Calculated properties

[r²SCAN+rVV10] Mg2Sb3Sr2 (#12): bulk modulus = 40 GPa
[r²SCAN with spin–orbit coupling] Ga2O5Sr2 (#61): valence spin splitting = 0.00 meV, valence spin splitting coefficient α = 0.00 eV Å, conduction spin splitting = 0.00 meV, conduction spin splitting coefficient α = 0.00 eV Å
[r²SCAN+U] CeCsO7Ta2 (#123): field gradient Vzz (Cs) = 2.13 ×10²¹ V/m², field gradient's asymmetry (Cs) = 0.00, quadrupole coupling size (Cs) = 0.177 MHz, highest NQR line (Cs) = 0.038 MHz, field gradient Vzz (Ta) = -15.9 ×10²¹ V/m², field gradient's asymmetry (Ta) = 0.00
[r2SCAN] Al3CuP2Se2 (#115): gap slope with pressure = -12.3 meV/GPa, calculated gap slope with log volume = 1.00 eV, calculated least direct gap slope with log volume = 0.85 eV, hydrostatic bulk modulus = 81.0 GPa
[r²SCAN+U] F8Pb2V (#12): mean Bader basin volume (Pb) = 21.1 Å³, mean Bader basin volume (V) = 6.5 Å³, mean Bader basin volume (F) = 15.4 Å³
[r2SCAN] tetragonal barium acetylide: gap slope with pressure = -70.3 meV/GPa, calculated gap slope with log volume = 3.03 eV, calculated least direct gap slope with log volume = 1.80 eV, hydrostatic bulk modulus = 43.2 GPa
[r2SCAN] Sc3CuS (Cmcm): resistivity times mean free path along worst axis = 36.6 ×10⁻¹⁶ Ω m²
[r²SCAN+rVV10] NpCl4 (neptunium(IV) chloride) (#12): site moments (Np) = 2.81 μB
[r2SCAN] Ho2Re3Si5 (#128): plasma frequency = 2.02 eV, rms Fermi velocity = 2.66 ×10⁵ m/s, resistivity times mean free path = 35.1 ×10⁻¹⁶ Ω m², lowest plasma frequency = 1.24 eV, highest plasma frequency = 3.02 eV, resistivity times mean free path along best axis = 16.9 ×10⁻¹⁶ Ω m²
[r2SCAN] double perovskite Ba2O6OsZn: colour CIELAB (L*) = 54, colour CIELAB (a*) = -1, colour CIELAB (b*) = -11, colour CIELAB (C*) = 11
[r²SCAN+U] LiNiPO4 (Pnma): mean spins with what they induce (Ni) = 2 μB
[r²SCAN shifted to the HSE06 gap] La2O6RhY (#14): refractive index at 589 nm (perpendicular to the ab plane) = 2.19, refractive index at 589 nm (along a) = 2.21, refractive index at 589 nm (along b) = 2.23
[r2SCAN] Ca6Ga5Al (Cmmm): states at the Fermi level per eV per atom of its element (Ca 3d) = 0.30, states at the Fermi level per eV per atom of its element (Ga 4s) = 0.041, states at the Fermi level per eV per atom of its element (Ga 4p) = 0.48, states at the Fermi level per eV per atom of its element (Al 3p) = 0.43
[r2SCAN] RuZn3 (#221): unscreened plasma energy of free electrons = 4.86 eV, lowest plasmon = 15.28 eV, sunlight absorbed by an opaque piece = 48 %, daylight through a 10 nm film = 41 %, mean interband ε2 from 800 to 2500 nm = 24
[r2SCAN] Au2SiSrZn (#119): width of hyperbolic range = 0.00 eV, mean interband ε2 from 800 to 2500 nm = 27
[r2SCAN] B2Mn5Ti3 (#127): formation energy = -0.3 eV per atom
[r2SCAN] B2CaCoRh (#119): unscreened plasma energy of free electrons = 2.24 eV, least unscreened plasma energy over polarisations = 1.70 eV, lowest plasmon = 14.54 eV, sunlight absorbed by an opaque piece = 52 %, daylight through a 10 nm film = 40 %, width of hyperbolic range = 0.00 eV
[HSE06] Ag2CaGe (#8): calculated band gap = 0.0 eV
[r2SCAN] ordered ZnGa2.25Al2.75 (#65): mean Bader basin volume (Zn) = 17.1 Å³, mean Bader basin volume (Ga) = 19.5 Å³, mean Bader basin volume (Al) = 14.2 Å³
[r²SCAN+rVV10] ordered Cs0.5K0.5Cl (#166): calculated band gap = 5.5 eV
[r2SCAN] ordered VW0.5Mo2.5 (#139): interband ε2 (0.5 eV) = 36, interband ε2 (0.75 eV) = 26, interband ε2 (1 eV) = 36, interband ε2 (1.25 eV) = 37, interband ε2 (1.5 eV) = 34, interband ε2 (2 eV) = 26
[r2SCAN] Ba2ScInO6 (Fm-3m) (remark: metallic, and in good metals electrons carry most of the heat): bulk over shear modulus = 2.44, longitudinal sound speed = 5.59 km/s, transverse sound speed = 2.87 km/s, mean sound speed = 3.22 km/s, Debye temperature = 390 K, minimum lattice thermal conductivity = 1.0 W/(m K)
[r2SCAN] ordered CaNi2Sb0.5As1.5 (#115): elastic constant (C11) = 141 GPa, elastic constant (C12) = 78.0 GPa, elastic constant (C13) = 86.7 GPa, elastic constant (C33) = 160 GPa, elastic constant (C44) = 37.5 GPa, elastic constant (C66) = 36.2 GPa
[HSE06] F5MoSr (#15): calculated least direct gap = 4.10 eV